Simulation summary

| crystal | symmetry | theory | result |
|---|---|---|---|
| TbSb | Fm-3m | r2SCAN+rVV10 | imaginary part of the dielectric constant due to interband transitions at 0.5 eV 2.9; imaginary part of the dielectric constant due to interband transitions at 0.75 eV 2.9; imaginary part of the dielectric constant due to interband transitions at 1 eV 14; imaginary part of the dielectric constant due to interband transitions at 1.25 eV 15; imaginary part of the dielectric constant due to interband transitions at 1.5 eV 13; imaginary part of the dielectric constant due to interband transitions at 2 eV 11 |
| wurtz-kesterite Ag2ZnSiS4 | - | DFT (r2SCAN) | density of states effective mass for electrons 0.23 m0; N_C (300 K) 2.8e+18 cm^-3; gap to the next-higher conduction band 1.00 eV; valence-band hole effective mass 1.2 m0; density-of-states mass m_d* for holes 1.1 m0; hole effective density of states (Nv) at room temperature 2.8e+19 cm^-3 |
| ordered Ba2Sb0.5P0.5 | P4/mmm, no. 123 | r2SCAN+rVV10 | plasma energy 2.23 eV; Fermi-surface rms average of v_F 4.06 ×10⁵ m/s; ρ_0λ product 41.0 ×10⁻¹⁶ Ω m²; lowest free-carrier plasma energy 2.18 eV; plasma frequency along the direction where it is highest 2.31 eV; ρλ along the most favorable axis 40.2 ×10⁻¹⁶ Ω m² |
| MoCoZn | I4mm, no. 107 | DFT (r2SCAN) | Re(ε) at 633 nm 4.6; imaginary part of the dielectric function at 633 nm 32 |
| La3CuAu3 | Imm2, no. 44 | DFT (r2SCAN) | electronic density of states at the Fermi level N(E_F) 0.81 per eV per atom |
| Hf2GaSb3 | P-4m2, no. 115 | DFT (r2SCAN) | magnitude of C_Q(Ga) 45.4 MHz; highest pure quadrupole resonance frequency of gallium 22.7 MHz |
| Ba3Pd2Ag4 | C2/m, no. 12 | DFT (r2SCAN) | V/N 28 Å3/atom |
| ZrTi2Ni2Pd2As4 | Pm, no. 6 | DFT (r2SCAN) | closest Ni–As contact distance 2.29 Å; closest Pd–As contact distance 2.48 Å; closest Ti–As contact distance 2.58 Å; closest Zr–As contact distance 2.66 Å |